Simulation summary

Crystal; Space group; System; Method; Theoretical VBM–CBM gap [eV]
ScAuGa (112̄0); #194; film thickness 6.6 Å; HSE06; 0.00